r²SCAN+rVV10 predicts that monoclinic YLa₂Na₃Se₆ (space group C2/m) has an average net Bader charge per Na atom of 0.86 e, an average net Bader charge per La atom of 1.84 e, an average net Bader charge per Y atom of 1.98 e and an average net Bader charge per Se atom of -1.37 e.
r2SCAN meta-GGA gives orthorhombic Cu₂SnS₃ (dicopper tin trisulfide) (space group Imm2) an average net Bader charge per Cu atom of 0.54 e, an average net Bader charge per Sn atom of 1.46 e and an average net Bader charge per S atom of -0.85 e.
r²SCAN+rVV10 predicts that BaAu2SiSeS3 (space group P1) has an average net Bader charge per Ba atom of 1.55 e, an average net Bader charge per Au atom of 0.06 e, an average net Bader charge per Si atom of 2.54 e, an average net Bader charge per Se atom of -0.91 e and an average net Bader charge per S atom of -1.10 e.
r2SCAN meta-GGA predicts that monoclinic Ca₂P₂S₆ (space group P2₁/c) has an average net Bader charge per Ca atom of 1.57 e, an average net Bader charge per P atom of 1.35 e and an average net Bader charge per S atom of -0.98 e.
r2SCAN meta-GGA gives Cu2ZnSiSe3S (space group Cm) an average net Bader charge per Cu atom of 0.45 e, an average net Bader charge per Zn atom of 0.87 e, an average net Bader charge per Si atom of 2.22 e, an average net Bader charge per Se atom of -0.95 e and an average net Bader charge per S atom of -1.14 e.
r2SCAN meta-GGA gives rhombohedral Zn₃Sr₄ (space group R3̄m) an average net Bader charge per Sr atom of 1.17 e and an average net Bader charge per Zn atom of -1.56 e.
r2SCAN meta-GGA gives monoclinic Rh₂La₃Ge₄ (space group C2/m) an average net Bader charge per La atom of 1.56 e, an average net Bader charge per Rh atom of -1.07 e and an average net Bader charge per Ge atom of -0.63 e.
r2SCAN meta-GGA predicts that tetragonal AuCu₅ (space group P4/mmm) has an average net Bader charge per Cu atom of 0.06 e and an average net Bader charge per Au atom of -0.32 e.
r2SCAN meta-GGA predicts that SrVN2 (space group P21/c) has an average net Bader charge per Sr atom of 1.50 e, an average net Bader charge per V atom of 1.70 e and an average net Bader charge per N atom of -1.60 e.
r2SCAN meta-GGA gives rhombohedral Al₉Ca₂Ba (space group R3̄m) an average net Bader charge per Ba atom of 1.02 e, an average net Bader charge per Ca atom of 1.28 e and an average net Bader charge per Al atom of -0.40 e.
r2SCAN meta-GGA predicts that tetragonal ordered Zr₀.₇₅Ti₀.₂₅Rh (space group P4/mmm) has an average net Bader charge per Zr atom of 1.49 e, an average net Bader charge per Ti atom of 1.49 e and an average net Bader charge per Rh atom of -1.49 e.
r²SCAN+U+rVV10 gives Cs4VCl6 (space group P4/mnc) an average net Bader charge per Cs atom of 0.86 e, an average net Bader charge per V atom of 1.44 e and an average net Bader charge per Cl atom of -0.81 e.
r2SCAN meta-GGA predicts that orthorhombic perovskite samarium scandate has an average net Bader charge per Sm atom of 2.17 e, an average net Bader charge per Sc atom of 2.07 e and an average net Bader charge per O atom of -1.42 e.
r²SCAN+rVV10 predicts that monoclinic PaTl₂K₃Se₆ (space group C2/m) has an average net Bader charge per K atom of 0.80 e, an average net Bader charge per Tl atom of 0.67 e, an average net Bader charge per Pa atom of 2.17 e and an average net Bader charge per Se atom of -0.98 e.
r2SCAN meta-GGA gives tetragonal InAuF₆ (space group P4₁2₁2) an average net Bader charge per Au atom of 1.56 e, an average net Bader charge per In atom of 2.27 e and an average net Bader charge per F atom of -0.64 e.
r2SCAN meta-GGA predicts that triclinic Ta₃Y₇O₁₈ (space group P1̄) has an average net Bader charge per Y atom of 2.26 e, an average net Bader charge per Ta atom of 3.04 e and an average net Bader charge per O atom of -1.38 e.
r²SCAN+U gives orthorhombic Cu₃MoO₉S (space group Pnma) an average net Bader charge per Cu atom of 1.32 e, an average net Bader charge per Mo atom of 2.79 e, an average net Bader charge per S atom of 4.09 e and an average net Bader charge per O atom of -1.20 e.
r2SCAN meta-GGA predicts that tetragonal ZnFe₂MnC (space group P4/mmm) has an average net Bader charge per Mn atom of 0.75 e, an average net Bader charge per Fe atom of 0.47 e, an average net Bader charge per Zn atom of -0.12 e and an average net Bader charge per C atom of -1.57 e.
r²SCAN+U gives cubic ZrPuBa₂O₆ (space group Fm3̄m) an average net Bader charge per Ba atom of 1.59 e, an average net Bader charge per Pu atom of 2.40 e, an average net Bader charge per Zr atom of 2.64 e and an average net Bader charge per O atom of -1.37 e.
r2SCAN meta-GGA gives triclinic Au₇Ag₄Pt (space group P1̄) an average net Bader charge per Pt atom of -0.23 e, an average net Bader charge per Ag atom of 0.25 e and an average net Bader charge per Au atom of -0.11 e.
r2SCAN meta-GGA gives tetragonal AuNbTi₂N (space group P4/mmm) an average net Bader charge per Ti atom of 1.41 e, an average net Bader charge per Nb atom of 1.22 e, an average net Bader charge per Au atom of -2.08 e and an average net Bader charge per N atom of -1.97 e.
r2SCAN meta-GGA gives rhombohedral PbNa₈Si₆O₁₈ (space group R3̄m) an average net Bader charge per Na atom of 0.89 e, an average net Bader charge per Pb atom of 2.31 e, an average net Bader charge per Si atom of 3.32 e and an average net Bader charge per O atom of -1.63 e.
r2SCAN meta-GGA gives hexagonal SnPtCa (space group P6̄2m) an average net Bader charge per Ca atom of 1.39 e, an average net Bader charge per Pt atom of -1.54 e and an average net Bader charge per Sn atom of 0.14 e.
r2SCAN meta-GGA gives tetragonal Ir₉V₂Ti (space group P4/mmm) an average net Bader charge per Ti atom of 1.65 e, an average net Bader charge per V atom of 1.42 e and an average net Bader charge per Ir atom of -0.50 e.
r2SCAN meta-GGA gives hexagonal ZnCu₂La (space group P6₃/mmc) an average net Bader charge per La atom of 1.35 e, an average net Bader charge per Cu atom of -0.58 e and an average net Bader charge per Zn atom of -0.19 e.
r2SCAN meta-GGA predicts that monoclinic Cu₃Pt₆Ti (space group P2₁/m) has an average net Bader charge per Ti atom of 1.67 e, an average net Bader charge per Pt atom of -0.47 e and an average net Bader charge per Cu atom of 0.38 e.
r2SCAN meta-GGA predicts that rhombohedral AgCu₂PtSc₄ (space group R3̄m) has an average net Bader charge per Sc atom of 1.56 e, an average net Bader charge per Pt atom of -2.40 e, an average net Bader charge per Cu atom of -1.17 e and an average net Bader charge per Ag atom of -1.51 e.
r2SCAN meta-GGA gives rhombohedral Pt₆Ba₂GeSb (space group R3̄m) an average net Bader charge per Ba atom of 1.40 e, an average net Bader charge per Pt atom of -0.67 e, an average net Bader charge per Ge atom of 0.66 e and an average net Bader charge per Sb atom of 0.57 e.
r2SCAN meta-GGA predicts that Y4Pd12In (space group Im-3m) has an average net Bader charge per Y atom of 1.79 e, an average net Bader charge per Pd atom of -0.64 e and an average net Bader charge per In atom of 0.49 e.
r2SCAN meta-GGA gives tetragonal ordered Sr₀.₈Ca₀.₂Mg (space group P4/mmm) an average net Bader charge per Sr atom of 1.14 e, an average net Bader charge per Ca atom of 1.20 e and an average net Bader charge per Mg atom of -1.15 e.
r2SCAN meta-GGA gives Sc12Ni5Al (space group Immm) an average net Bader charge per Sc atom of 1.13 e, an average net Bader charge per Ni atom of -2.18 e and an average net Bader charge per Al atom of -2.62 e.
r²SCAN+U predicts that monoclinic FeMoO₄ (iron(II) molybdate) (space group P2₁/c) has an average net Bader charge per Fe atom of 1.57 e, an average net Bader charge per Mo atom of 2.77 e and an average net Bader charge per O atom of -1.09 e.